diamond cubic Si [Fd-3m], Se on Si's site next to Se on Si's site, charge +1, spin 1/2, about D3d symmetry, nucleus: Se with 3 Si at 2.40 Å, part of the defect, 2.4 Å from the atom with the most spin, mean of 2 alike by DFT-HSE06 (remark: probably depends on the cell's size; sensitive to the k-mesh; the isotropic part lacks core polarization; in a test radical the isotropic part was over 25% off the all-electron value) -> A_iso(⁷⁷Se) 608 MHz, anisotropic ⁷⁷Se hyperfine coupling constant b (A∥ = a + 2b) 5.39 MHz